First-principles data

the gas-phase dissociation RhCp(CO)(N2) → RhCp(CO) + N2 / r2SCAN-D4//ωB97X-D3(BJ) (remark: not checked against measurements; a ground state's spin is unsure) / 0 K bond dissociation energy 1.32 eV
neutral Si atom interacting with a neutral Sn atom in vacuum, lowest electronic state obtained, classical binary collision, repulsive part of the potential only, energy in the centre-of-mass frame / scalar-relativistic r2SCAN (remark: not checked against measurements) / diffusion cross-section Q⁽¹⁾ at E = 100 eV 3.86 Å² / diffusion cross-section Q⁽¹⁾ at E = 300 eV 2.35 Å² / diffusion cross-section Q⁽¹⁾ at E = 1000 eV 1.23 Å²
antiparallel bilayer of PtS2 on H-MoTe2 sliding from AbA BaC to AbA CbA stacking, anion positions in capital letters, lowest plane first, strained to remove the lattice mismatch / r2SCAN+rVV10 (remark: not checked against measurements) / lattice constant a 3.532 Å / biaxial strain of the H-MoTe2 layer -0.13 % / in-plane strain ε$_{xx}$ = ε$_{yy}$ of the PtS$_2$ layer 0.12 % / change in the electrostatic potential step (top vacuum minus bottom vacuum) -47.8 mV / 2D switchable OOP polarization (half the absolute change in dipole moment per area) 0.212 pC/m / E$_b$ per unit area between layers stacked AbA BaC 20.65 meV Å⁻²
a-HfO$_2$ slab with 6.7 surface OH per nm², reaction O-H* + SiMe(NMe2)3 → O-SiMe(NMe2)2* + HNMe2 (SiMe(NMe2)3 = tris(dimethylamino)(methyl)silane), surface cell area 1.19 nm², p = 10 Pa / transition-state theory on HSE06-D3(BJ)//r2SCAN+rVV10 (remark: r2SCAN+rVV10 missed its lab check on sticking probabilities; one patch of a glass that a learned potential made) / Arrhenius parameter E$_a$ for the rate constant from the adsorbed state at 250 °C 1.18 eV / log10(k/s⁻¹) from the adsorbed state at 250 °C 0.1 / log10 of the rate constant of the reverse reaction in s⁻¹ at 250 °C -5.7 / log10 of the reactive sticking probability at 250 °C -7.8
a parallel bilayer of MoSe2 in AbA BcB stacking, under a vertical pressure of 8 GPa, sites lettered from the bottom, anions in capitals / HSE06 on r2SCAN+rVV10 geometries (remark: not checked against measurements) / E$_v$(Γ) vs. top-surface vacuum level -5.082 eV / layer-projected weight of the valence band maximum (VBM) on layer 1 from the bottom 46 % / layer-projected weight of the valence band maximum (VBM) on layer 2 from the bottom 54 % / E$_C$(K) − E$_{vac}$,top -4.033 eV / CBM weight on layer 1 from the bottom 100 % / CBM weight on layer 2 from the bottom 0.00 %
oxygen vacancy near the a-Al$_2$O$_3$/a-InGa$_3$Zn$_2$O$_8$ interface, 5.1 Å into the amorphous Al2O3 from interface 2, total charge 0, reaction: the O vacancy + H2 → 2 H on its cations / HISS + transition-state theory with a kT/h prefactor (remark: one path at one site in one model; the reactants have a lower arrangement; not checked against measurements) / log10(k$_{forward}$ [s⁻¹]), ZPE included, at 125 °C 2.5 / log10(k$_{forward}$ [s⁻¹]), ZPE included, at 400 °C 7.0
reaction star-C4* → CCC* + C* on Al-terminated θ-CuAl2(001), star-C4: three bare carbon atoms around a fourth / RPBE//rev-vdW-DF2 (remark: the surface itself rearranges) / forward barrier E$_a$,fwd, referenced to the adsorbed reactant 0.61 eV
surface reaction CHCHCHCH_ads → CHCHCH_ads + CH_ads at the N/Ti-terminated (100) surface of TiN / rev-vdW-DF2 (remark: this method missed its lab check) / forward barrier E$_a$,fwd, referenced to the adsorbed reactant 1.74 eV
oxidative attack of aqueous H$_2$O$_2$, together with NH$_3$, on the Ge–Si bond of the SiGe model cluster GeH$_2$(SiH$_3$)-SiH$_3$, 3 more explicit waters, c(etchant) = 1 mol/L, etchant preassembled, oxidation in multiple steps / B3LYP-D4/C-PCM (remark: this method missed its lab check; the vibrations don't confirm a saddle; ωB97M-V's barriers for Ge and SiGe are far above those from measured etch rates) / Gibbs energy change at 25 °C on going from the structure at the foot of the ωB97M-V barrier to the one at its top 92.8 kJ/mol
AlSb (aluminum antimonide) (space group #216), intrinsic-type stacking fault on the (111) plane, electron concentration 10×10²⁰ cm⁻³ / r²SCAN / excess volume per unit fault area, ΔV/A 0.009 Å
bare W(110) slab, pentakis(dimethylamido)tantalum adsorbed on a full inhibitor layer of acetic acid (bound by AcOH → C2H3O2* + ½ H2; 7.4 per nm²), less one molecule per cell,, surface cell area 1.48 nm², p = 10 Pa / transition-state theory on r2SCAN+rVV10 (remark: not checked against measurements; with estimated vibrations) / log10 of the equilibrium fractional coverage of the molecular (non-dissociated) precursor state at 250 °C, ignoring its reactions -10.8
InGaZnO$_4$ (IGZO) (space group #10), sulfur-on-oxygen substitution ($\mathrm{S_{O}}$), Ga and Zn ordered in rows, charge +3, spin 1/2, on the O site with 3 In and 1 Zn at a mean 2.12 Å, about C1 symmetry, nucleus: O with 1 S at 1.63 Å, 1 Ga at 1.98 Å and 1 Zn at 2.19 Å, 1.63 Å from the atom with the most spin / r2SCAN on HSE06 geometries (remark: this charge is never the stable one; in a test radical the isotropic part was over 25% off the all-electron value) / ¹⁷O isotropic hyperfine coupling constant -13.4 MHz / ¹⁷O anisotropic hfi parameter (A∥ − a)/2 -13.9 MHz
zinc-blende SiGe, manganese-on-silicon substitution ($\mathrm{Mn_{Si}}$), ordered alloy, total magnetic moment 4 μB for q = -1 and 5 μB for q = -2 / HISS / ΔQ in the one-dimensional configuration coordinate diagram (-1/-2) 1.67 amu^½ Å / largest single-atom relaxation between charge states -1 and -2 0.06 Å
the reaction MoCl4* + H* → MoCl3* + HCl* on Mo(110) precovered with 10.7 H per nm², 1.12 nm² cell / optB88-vdW//rev-vdW-DF2 (remark: the same calculation in rev-vdW-DF2 missed its lab check on clean surfaces' barriers; it may split as it lands; the barrier may be too high, as the path starts above the reactants' lowest state; only an estimate, as no saddle converged) / E$_a$ relative to separately adsorbed reactants 2.64 eV
Ge–Ge oxidation by H$_2$O$_2$(aq) in the Ge(GeH$_3$)$_2$(OH)-GeH$_3$ cluster model of Ge, +3 explicit H2O, 1 M etchant, 1-step oxidation / r2SCAN-D4/SMD//B3LYP-D4 (remark: this method missed its lab check; the change with temperature is unreliable; B3LYP-D4 and ωB97M-V disagree, so the saddle may be misplaced; ωB97M-V's barriers for Ge and SiGe are far above those from measured etch rates) / log10 of the reaction rate per bond in 1/s from the Eyring equation at 80 °C with 1 M etchant -2.0
the aqueous conversion of [Ti(C6H8N3O2)(OH)3] (distorted octahedral, singlet, ligand bound by 1 amine N, 1 carboxyl O and 1 ring N, protonated at ring N) to [Ti(C6H8N3O2)(OH)3(H2O)] (octahedral, singlet, ligand bound by 1 amine N and 1 carboxyl O, protonated at ring N), balanced by liquid water; ligand, in any protonation state: L-histidinate / LC-ωPBE-D3(BJ)/SMD//B3LYP-D4 with no outer waters (remark: not checked against measurements) / ΔG° at 25 °C 28.5 kJ/mol
a Se vacancy near the interface of amorphous HfO2 on monolayer WSe2, 1.6 Å into the monolayer WSe2 from interface 1, at a site bonded to 3 W / r2SCAN+rVV10 (remark: one site in one model; one charge is only metastable; the same calculation in HSE06 missed its lab check) / defect level (-1/-2) above the valence band edge of monolayer WSe$_2$ 1.46 eV
N dangling bond (backed by two Si) with added H near the interface of SiO2 on Si3N4 (model 2), within non-crystalline Si$_3$N$_4$, 1.2 Å from interface no. 2 / HISS (remark: one site in one model; a lower structure may be missing; not checked against measurements) / E$_{reaction}$ (passivation, H$_2$ reservoir) at E$_F$ = E$_{midgap}$ of amorphous Si$_3$N$_4$, negative for exothermic -2.41 eV
SiC (silicon carbide) (space group #186), silicon recoil atom, polytype 4H, site: one of the inequivalent positions, coordination: 4 C, cell: 192 atoms at 0 K, recoil direction: [1 -0.01 -0.99 -0.23], angle to bonded-neighbor direction: 4°, impact parameter: 0.1 Å to C lying 1.9 Å ahead, recoil energy: 20.6 eV, one run / PBEsol on r2SCAN geometries (remark: not checked against measurements) / stored energy of the relaxed damage 9.76 eV
bare Ru(0001), surface Ru atom (bonded to 9 Ru, and to C and W of the adsorbate; level with the adsorbate-free surface's top heavy atom) beside intact adsorbed W(CO)6, coverage 0.99 per nm² / PBEsol ΔSCF on r2SCAN+rVV10 geometries (remark: its lab check passed, but had no case like this; at best metastable, as a reacted form is lower) / Fermi-referenced Ru 3d5/2 XPS binding energy calibrated to a single measured peak 279.68 eV / binding energy offset of the ruthenium 3d5/2 photoemission peak from the substrate's own peak -0.31 eV
gaseous SnMe2Br2, name: dibromodimethyltin / B2GP-PLYP-D3(BJ)//ωB97X-D3(BJ) (remark: not checked against measurements) / vertical ionization energy 9.85 eV / adiabatic ionisation potential (AIP) 9.37 eV / adiabatic electron affinity EA_ad 1.28 eV / VDE (anion) 2.76 eV
hydroxylated (0001) surface of α-Al$_2$O$_3$ at a bridging OH coverage of 15.3 nm⁻², band of the O-H stretch of OH bonded to two Al (one mode per cell) at the reacting site after the step O-H* + O-MoF5* → (O)2MoF4* + HF (earlier: MoF6 binds at O-H and loses F as HF), 1.4 nm² surface cell / rev-vdW-DF2 (remark: the product may have lower forms) / avg. bond length (stretching bonds) 0.971 Å
reactant complex of the gas-phase ligand exchange Pt(MeCp)(CH3)3 + BCl3 → Pt(MeCp)(CH3)2Cl + BCl2CH3, S = 0 / ωB97X-D3(BJ) / d(B–C) for the bond formed by the reaction 4.15 Å / Mayer bond order (MBO) of the B–C bond created during the reaction 0.00
Al(CH$_2$CHCH$_2$)I$_2$* dissociation to Al(CH$_2$CHCH$_2$)I* + I* on the NiAl(110) surface exposing both Al and Ni / rev-vdW-DF2 / breaking Al-I bond distance at the TS 4.05 Å / ν$_{imag}$ of the transition state (magnitude, slab frozen) 21 cm^-1 / net Bader charge of the adsorbate at the transition state -0.15 e / ZPE(TS) − ZPE(reactant state) 0.00 eV